{"compound": "orthorhombic ordered Cu2Si0.5Ge0.5", "space_group": "No. 74", "method": "r2SCAN", "mean distance from Si to its 9 nearest neighbours [Å]": 2.516}
{"compound": "orthorhombic ordered PdPtSi0.5Ge0.5", "space_group": "No. 74", "method": "PBEsol", "mean distance from Si to its 9 nearest neighbours [Å]": 2.596}
{"compound": "monoclinic ordered TiIrSi0.75Ge0.25", "space_group": "No. 6", "method": "r2SCAN", "mean distance from Si to its 9 nearest neighbours [Å]": 2.569, "mean distance from Ge to its 9 nearest neighbours [Å]": 2.607}
{"compound": "orthorhombic Sc3RhNi2SiGe2", "space_group": "No. 38", "method": "r2SCAN", "mean distance from Si to its 9 nearest neighbours [Å]": 2.539}